Relaxed structures from a DFT study of Si2H6 adsorbed on Co/Si-terminated CoSi(100) precovered with 8.5 Cl per nm²

They can include metastable forms and reference structures, such as a clean host or a free molecule. Learned potentials proposed many of the starting structures, and made any amorphous part.

A slab (Cl10Co48H6Si50), relaxed in rev-vdW-DF2 with the first 48 atoms held:
114
Lattice="12.4992 0 0 -3.1248 9.3744 0 0 0 27.5" pbc="T T F"
Co 0 2.219 6
Co 6.25 2.219 6
Co 3.125 5.344 6
Co 9.374 5.344 6
Co 0 8.469 6
Co 6.25 8.469 6
Si 0.983 0 6.055
Si 7.232 0 6.055
Si 4.107 3.125 6.055
Si 10.357 3.125 6.055
Si 0.983 6.25 6.055
Si 7.232 6.25 6.055
Si 4.687 0.58 6.874
Si 10.937 0.58 6.874
Co 2.468 1.562 6.929
Co 8.718 1.562 6.929
Si 1.562 3.704 6.874
Si 7.812 3.704 6.874
Co -0.657 4.687 6.929
Co 5.593 4.687 6.929
Si -1.562 6.829 6.874
Si 4.687 6.829 6.874
Co 2.468 7.812 6.929
Co 8.718 7.812 6.929
Co 4.687 2.468 8.21
Co 10.937 2.468 8.21
Co 1.562 5.593 8.21
Co 7.812 5.593 8.21
Co -1.562 8.718 8.21
Co 4.687 8.718 8.21
Si 0.58 1.562 8.264
Si 6.829 1.562 8.264
Si 3.704 4.687 8.264
Si 9.954 4.687 8.264
Si 0.58 7.812 8.264
Si 6.829 7.812 8.264
Co 5.344 0 9.138
Co 11.594 0 9.138
Si 3.125 0.983 9.084
Si 9.374 0.983 9.084
Co 2.219 3.125 9.138
Co 8.469 3.125 9.138
Si 0 4.107 9.084
Si 6.25 4.107 9.084
Co -0.906 6.25 9.138
Co 5.344 6.25 9.138
Si 3.125 7.232 9.084
Si 9.374 7.232 9.084
Co 0.006 2.207 10.409
Co 6.255 2.207 10.41
Co 3.148 5.362 10.404
Co 9.398 5.361 10.405
Co -0.001 8.464 10.439
Co 6.248 8.463 10.439
Si 4.106 3.098 10.473
Si 10.355 3.098 10.472
Si 0.989 6.261 10.469
Si 7.239 6.26 10.469
Si -2.142 9.351 10.536
Si 4.107 9.351 10.537
Co 2.482 1.534 11.311
Co 8.73 1.533 11.311
Si 1.585 3.668 11.284
Si 7.835 3.667 11.287
Co -0.642 4.626 11.3
Co 5.609 4.626 11.3
Si -1.53 6.792 11.328
Si 4.72 6.793 11.327
Si 4.636 0.551 11.369
Si 10.885 0.55 11.367
Co 2.508 7.795 11.36
Co 8.758 7.794 11.359
Co 1.577 5.581 12.52
Co 7.828 5.58 12.521
Co 4.753 2.492 12.588
Co 11 2.49 12.585
Si 0.629 1.538 12.724
Si 6.88 1.537 12.728
Si 3.689 4.702 12.714
Si 9.938 4.7 12.716
Co -1.602 8.602 12.726
Co 4.648 8.602 12.729
Si 0.621 7.748 12.777
Si 6.871 7.748 12.773
Co 2.252 3.079 13.428
Co 8.5 3.076 13.433
Co -0.88 6.109 13.41
Co 5.37 6.108 13.408
Co 2.226 9.308 13.439
Co 8.475 9.307 13.435
Si 0.136 3.991 13.507
Si 6.386 3.995 13.511
Si 3.143 7.061 13.675
Si 9.393 7.062 13.676
Si 3.661 1.458 14.289
Si 9.905 1.45 14.288
Cl -0.944 9.272 14.865
Cl 5.314 9.255 14.876
Cl -0.529 4.867 15.41
Cl 5.726 4.892 15.415
Cl 5.181 0.659 15.671
Cl 11.437 0.671 15.663
Cl 8.942 2.948 15.69
Cl 2.7 2.96 15.683
Cl 2.76 6.731 15.726
Cl 9.013 6.743 15.733
H -0.017 7.311 17.097
H 0.988 0.836 17.939
H 3.297 1.271 18.529
Si -0.485 7.53 18.496
H -1.678 6.667 18.747
Si 2.11 0.415 18.831
H 0.607 7.121 19.43
H 1.703 0.65 20.248

A slab (Cl10Co48H6Si50), relaxed in rev-vdW-DF2 with the first 48 atoms held:
114
Lattice="12.4992 0 0 -3.1248 9.3744 0 0 0 27.5" pbc="T T F"
Co 0 2.219 6
Co 6.25 2.219 6
Co 3.125 5.344 6
Co 9.374 5.344 6
Co 0 8.469 6
Co 6.25 8.469 6
Si 0.983 0 6.055
Si 7.232 0 6.055
Si 4.107 3.125 6.055
Si 10.357 3.125 6.055
Si 0.983 6.25 6.055
Si 7.232 6.25 6.055
Si 4.687 0.58 6.874
Si 10.937 0.58 6.874
Co 2.468 1.562 6.929
Co 8.718 1.562 6.929
Si 1.562 3.704 6.874
Si 7.812 3.704 6.874
Co -0.657 4.687 6.929
Co 5.593 4.687 6.929
Si -1.562 6.829 6.874
Si 4.687 6.829 6.874
Co 2.468 7.812 6.929
Co 8.718 7.812 6.929
Co 4.687 2.468 8.21
Co 10.937 2.468 8.21
Co 1.562 5.593 8.21
Co 7.812 5.593 8.21
Co -1.562 8.718 8.21
Co 4.687 8.718 8.21
Si 0.58 1.562 8.264
Si 6.829 1.562 8.264
Si 3.704 4.687 8.264
Si 9.954 4.687 8.264
Si 0.58 7.812 8.264
Si 6.829 7.812 8.264
Co 5.344 0 9.138
Co 11.594 0 9.138
Si 3.125 0.983 9.084
Si 9.374 0.983 9.084
Co 2.219 3.125 9.138
Co 8.469 3.125 9.138
Si 0 4.107 9.084
Si 6.25 4.107 9.084
Co -0.906 6.25 9.138
Co 5.344 6.25 9.138
Si 3.125 7.232 9.084
Si 9.374 7.232 9.084
Co 0.033 2.238 10.417
Co 6.242 2.211 10.432
Co 3.14 5.336 10.409
Co 9.386 5.354 10.414
Co 0.01 8.487 10.429
Co 6.282 8.472 10.4
Si 0.986 0.017 10.502
Si 7.241 0 10.461
Si 4.108 3.101 10.536
Si 10.36 3.117 10.483
Si 0.983 6.239 10.483
Si 7.23 6.228 10.477
Si 4.712 0.542 11.327
Si 10.966 0.545 11.31
Co 8.765 1.523 11.311
Si 1.583 3.704 11.31
Co 5.595 4.654 11.312
Si -1.552 6.812 11.308
Si 4.719 6.787 11.292
Co 2.493 7.748 11.306
Co 2.469 1.558 11.393
Si 7.76 3.645 11.366
Co -0.642 4.663 11.363
Co 8.736 7.766 11.351
Co 4.736 8.71 12.507
Co 10.98 2.417 12.552
Co 1.604 5.617 12.588
Co 7.857 5.565 12.562
Co -1.564 8.712 12.586
Si 6.905 1.504 12.74
Co 4.644 2.361 12.702
Si 9.968 4.682 12.74
Si 6.833 7.82 12.743
Si 3.749 4.669 12.784
Si 0.582 7.853 12.777
Si 0.615 1.551 12.988
Co 8.57 3.014 13.422
Co -0.852 6.2 13.45
Co 5.393 6.183 13.429
Co 2.29 9.237 13.393
Co 8.529 9.243 13.42
Co 2.195 3.11 13.468
Si 3.292 7.129 13.504
Si 0.071 4.001 13.563
Si 3.181 0.866 13.711
Si 9.461 0.878 13.677
Si 9.444 7.06 13.664
Si 6.831 4.545 14.29
Cl 5.435 2.914 14.786
H 2.003 2.915 15.048
Cl -0.044 0.742 15.266
Cl -0.351 7.065 15.353
Cl 2.777 8.084 15.41
Cl -0.835 3.837 15.5
Cl 8.303 3.631 15.641
Cl 9.027 0.376 15.685
Cl 5.804 5.986 15.682
Cl 8.922 6.907 15.699
Cl 3.245 0.781 15.846
H 1.627 5.375 15.763
Si 2.303 4.09 16.073
H 3.764 4.309 16.178
H 0.534 1.958 17.761
Si 1.493 3.061 18.034
H 2.667 2.538 18.794
H 0.823 4.13 18.834

A slab (Cl10Co48H6Si50), relaxed in rev-vdW-DF2 with the first 48 atoms held:
114
Lattice="12.4992 0 0 -3.1248 9.3744 0 0 0 27.5" pbc="T T F"
Co 0 2.219 6
Co 6.25 2.219 6
Co 3.125 5.344 6
Co 9.374 5.344 6
Co 0 8.469 6
Co 6.25 8.469 6
Si 0.983 0 6.055
Si 7.232 0 6.055
Si 4.107 3.125 6.055
Si 10.357 3.125 6.055
Si 0.983 6.25 6.055
Si 7.232 6.25 6.055
Si 4.687 0.58 6.874
Si 10.937 0.58 6.874
Co 2.468 1.562 6.929
Co 8.718 1.562 6.929
Si 1.562 3.704 6.874
Si 7.812 3.704 6.874
Co -0.657 4.687 6.929
Co 5.593 4.687 6.929
Si -1.562 6.829 6.874
Si 4.687 6.829 6.874
Co 2.468 7.812 6.929
Co 8.718 7.812 6.929
Co 4.687 2.468 8.21
Co 10.937 2.468 8.21
Co 1.562 5.593 8.21
Co 7.812 5.593 8.21
Co -1.562 8.718 8.21
Co 4.687 8.718 8.21
Si 0.58 1.562 8.264
Si 6.829 1.562 8.264
Si 3.704 4.687 8.264
Si 9.954 4.687 8.264
Si 0.58 7.812 8.264
Si 6.829 7.812 8.264
Co 5.344 0 9.138
Co 11.594 0 9.138
Si 3.125 0.983 9.084
Si 9.374 0.983 9.084
Co 2.219 3.125 9.138
Co 8.469 3.125 9.138
Si 0 4.107 9.084
Si 6.25 4.107 9.084
Co -0.906 6.25 9.138
Co 5.344 6.25 9.138
Si 3.125 7.232 9.084
Si 9.374 7.232 9.084
Co 0.006 2.207 10.409
Co 6.255 2.207 10.41
Co 3.148 5.361 10.405
Co 9.397 5.361 10.405
Co -0.001 8.464 10.439
Co 6.249 8.463 10.439
Si 4.106 3.098 10.473
Si 10.355 3.098 10.473
Si 0.989 6.261 10.469
Si 7.239 6.26 10.469
Si -2.142 9.351 10.536
Si 4.107 9.351 10.537
Co 2.482 1.533 11.31
Co 8.731 1.533 11.311
Si 1.586 3.668 11.285
Si 7.834 3.666 11.287
Co -0.642 4.626 11.3
Co 5.608 4.626 11.3
Si -1.53 6.792 11.327
Si 4.72 6.793 11.327
Si 4.636 0.551 11.369
Si 10.885 0.55 11.368
Co 2.508 7.795 11.359
Co 8.757 7.794 11.359
Co 1.578 5.581 12.52
Co 7.827 5.58 12.521
Co 4.753 2.491 12.588
Co 11.001 2.49 12.586
Si 0.631 1.538 12.724
Si 6.881 1.537 12.729
Si 3.688 4.701 12.715
Si 9.937 4.7 12.715
Co -1.602 8.602 12.725
Co 4.649 8.602 12.729
Si 0.622 7.749 12.775
Si 6.872 7.748 12.773
Co 2.251 3.078 13.43
Co 8.501 3.076 13.433
Co -0.881 6.109 13.409
Co 5.369 6.109 13.409
Co 2.227 9.307 13.438
Co 8.477 9.308 13.438
Si 0.137 3.992 13.505
Si 6.386 3.996 13.512
Si 3.142 7.063 13.674
Si 9.393 7.06 13.676
Si 3.662 1.456 14.29
Si 9.91 1.454 14.293
Cl -0.942 9.268 14.859
Cl 5.319 9.257 14.876
Cl -0.537 4.879 15.405
Cl 5.722 4.893 15.415
Cl 5.184 0.657 15.669
Cl 11.445 0.674 15.667
Cl 2.699 2.947 15.689
Cl 8.946 2.951 15.691
Cl 2.755 6.729 15.727
Cl 9.002 6.736 15.728
H -0.351 7.479 17.109
H 1.924 4.745 18.167
Si 0.034 7.296 18.539
H -0.389 4.129 18.572
Si 0.698 5.084 18.95
H 1.149 8.239 18.856
H -1.142 7.644 19.393
H 0.997 4.906 20.403

A slab (Cl10Co48H6Si50), relaxed in rev-vdW-DF2 with the first 48 atoms held:
114
Lattice="12.4992 0 0 -3.1248 9.3744 0 0 0 27.5" pbc="T T F"
Co 0 2.219 6
Co 6.25 2.219 6
Co 3.125 5.344 6
Co 9.374 5.344 6
Co 0 8.469 6
Co 6.25 8.469 6
Si 0.983 0 6.055
Si 7.232 0 6.055
Si 4.107 3.125 6.055
Si 10.357 3.125 6.055
Si 0.983 6.25 6.055
Si 7.232 6.25 6.055
Si 4.687 0.58 6.874
Si 10.937 0.58 6.874
Co 2.468 1.562 6.929
Co 8.718 1.562 6.929
Si 1.562 3.704 6.874
Si 7.812 3.704 6.874
Co -0.657 4.687 6.929
Co 5.593 4.687 6.929
Si -1.562 6.829 6.874
Si 4.687 6.829 6.874
Co 2.468 7.812 6.929
Co 8.718 7.812 6.929
Co 4.687 2.468 8.21
Co 10.937 2.468 8.21
Co 1.562 5.593 8.21
Co 7.812 5.593 8.21
Co -1.562 8.718 8.21
Co 4.687 8.718 8.21
Si 0.58 1.562 8.264
Si 6.829 1.562 8.264
Si 3.704 4.687 8.264
Si 9.954 4.687 8.264
Si 0.58 7.812 8.264
Si 6.829 7.812 8.264
Co 5.344 0 9.138
Co 11.594 0 9.138
Si 3.125 0.983 9.084
Si 9.374 0.983 9.084
Co 2.219 3.125 9.138
Co 8.469 3.125 9.138
Si 0 4.107 9.084
Si 6.25 4.107 9.084
Co -0.906 6.25 9.138
Co 5.344 6.25 9.138
Si 3.125 7.232 9.084
Si 9.374 7.232 9.084
Co 0.012 2.229 10.414
Co 6.264 2.211 10.409
Co 9.406 5.347 10.4
Co 3.135 5.362 10.429
Co 0.032 8.488 10.417
Co 6.242 8.461 10.432
Si 4.108 3.115 10.483
Si 10.355 3.103 10.477
Si 7.241 6.25 10.461
Si 0.986 6.266 10.502
Si -2.14 9.367 10.483
Si 4.108 9.351 10.536
Si 4.707 0.58 11.311
Co 8.72 1.53 11.312
Si 1.573 3.687 11.308
Si 7.844 3.663 11.292
Co 5.617 4.624 11.306
Si -1.533 6.795 11.31
Si 4.712 6.792 11.327
Co 8.765 7.773 11.311
Si 10.885 0.52 11.366
Co 2.483 1.538 11.362
Co -0.638 4.641 11.351
Co 2.469 7.807 11.393
Co 7.861 5.585 12.507
Co 10.982 2.441 12.562
Co 4.729 2.493 12.588
Co 1.56 5.587 12.586
Co -1.519 8.667 12.552
Si 0.594 1.557 12.741
Si 9.958 4.695 12.743
Si 6.905 7.754 12.74
Co 4.644 8.611 12.702
Si 6.874 1.545 12.784
Si 3.706 4.728 12.777
Si 0.614 7.802 12.989
Co 2.273 3.076 13.448
Co 8.518 3.059 13.429
Co -0.845 6.118 13.419
Co 5.415 6.113 13.393
Co 8.57 9.264 13.422
Si 6.417 4.005 13.504
Co 2.196 9.36 13.468
Si 3.195 0.877 13.564
Si 0.071 3.935 13.664
Si 3.181 7.115 13.711
Si 9.462 7.128 13.677
Si 9.956 1.42 14.29
Cl 5.434 9.164 14.786
H 2.008 9.168 15.05
Cl -0.042 6.989 15.265
Cl 2.775 3.938 15.353
Cl 5.902 4.96 15.409
Cl 2.292 0.71 15.502
Cl 11.428 0.506 15.642
Cl 8.929 2.861 15.682
Cl -0.451 3.782 15.699
Cl 9.028 6.626 15.685
H 4.756 2.252 15.765
Cl 3.245 7.029 15.845
Si 5.429 0.966 16.078
H 6.89 1.183 16.186
H 0.536 8.204 17.761
Si 1.488 9.313 18.037
H 3.932 1.005 18.831
H 2.66 8.797 18.805

A slab (Cl10Co48H6Si50), relaxed in rev-vdW-DF2 with the first 48 atoms held:
114
Lattice="12.4992 0 0 -3.1248 9.3744 0 0 0 27.5" pbc="T T F"
Co 0 2.219 6
Co 6.25 2.219 6
Co 3.125 5.344 6
Co 9.374 5.344 6
Co 0 8.469 6
Co 6.25 8.469 6
Si 0.983 0 6.055
Si 7.232 0 6.055
Si 4.107 3.125 6.055
Si 10.357 3.125 6.055
Si 0.983 6.25 6.055
Si 7.232 6.25 6.055
Si 4.687 0.58 6.874
Si 10.937 0.58 6.874
Co 2.468 1.562 6.929
Co 8.718 1.562 6.929
Si 1.562 3.704 6.874
Si 7.812 3.704 6.874
Co -0.657 4.687 6.929
Co 5.593 4.687 6.929
Si -1.562 6.829 6.874
Si 4.687 6.829 6.874
Co 2.468 7.812 6.929
Co 8.718 7.812 6.929
Co 4.687 2.468 8.21
Co 10.937 2.468 8.21
Co 1.562 5.593 8.21
Co 7.812 5.593 8.21
Co -1.562 8.718 8.21
Co 4.687 8.718 8.21
Si 0.58 1.562 8.264
Si 6.829 1.562 8.264
Si 3.704 4.687 8.264
Si 9.954 4.687 8.264
Si 0.58 7.812 8.264
Si 6.829 7.812 8.264
Co 5.344 0 9.138
Co 11.594 0 9.138
Si 3.125 0.983 9.084
Si 9.374 0.983 9.084
Co 2.219 3.125 9.138
Co 8.469 3.125 9.138
Si 0 4.107 9.084
Si 6.25 4.107 9.084
Co -0.906 6.25 9.138
Co 5.344 6.25 9.138
Si 3.125 7.232 9.084
Si 9.374 7.232 9.084
Co 0.004 2.224 10.404
Co 6.259 2.209 10.402
Co 3.137 5.362 10.409
Co 9.415 5.359 10.409
Co -0.002 8.463 10.44
Co 6.247 8.458 10.433
Si 4.102 3.1 10.468
Si 10.358 3.111 10.478
Si 7.246 6.25 10.459
Si 0.984 6.256 10.489
Si 4.107 9.348 10.523
Si -2.144 9.36 10.529
Co 2.476 1.538 11.307
Co 8.73 1.528 11.297
Si 1.573 3.679 11.3
Si 7.85 3.66 11.283
Co -0.643 4.641 11.344
Co 5.614 4.621 11.291
Si -1.523 6.796 11.335
Si 4.722 6.786 11.317
Co 8.76 7.783 11.345
Si 4.633 0.55 11.362
Si 10.885 0.543 11.351
Co 2.502 7.794 11.353
Co 7.846 5.561 12.501
Co 4.769 2.49 12.565
Co 10.985 2.461 12.566
Co 1.576 5.588 12.564
Si 6.885 1.53 12.706
Si 0.61 1.585 12.713
Si 3.7 4.712 12.703
Si 6.872 7.748 12.746
Co -1.591 8.633 12.699
Co 4.641 8.592 12.701
Si 9.97 4.678 12.782
Si 0.629 7.775 12.803
Co 8.508 3.043 13.431
Co 2.289 3.096 13.403
Co 5.398 6.1 13.391
Co 2.234 9.305 13.433
Co 8.472 9.293 13.42
Si 6.4 3.978 13.491
Co -0.858 6.149 13.45
Si 0.134 4.012 13.646
Si 3.142 7.065 13.645
Si 9.407 7.065 13.612
Si 9.879 1.371 14.257
Si 3.716 1.488 14.282
Cl 2.11 0.043 14.82
Cl 5.273 9.193 14.835
H -0.599 6.538 15.204
Cl 5.764 4.855 15.397
Cl 8.813 6.554 15.587
Cl 11.339 0.45 15.655
Cl 5.229 0.649 15.651
Cl 8.857 2.838 15.686
Cl 2.854 2.999 15.664
Cl -0.398 3.644 15.672
Cl 3.023 6.765 15.738
Si -0.191 6.792 16.69
H 0.575 8.061 16.708
H 0.702 5.688 17.12
H 9.738 8.262 17.941
Si -1.959 7.034 18.2
H 9.668 5.835 18.331
H -1.226 7.225 19.496
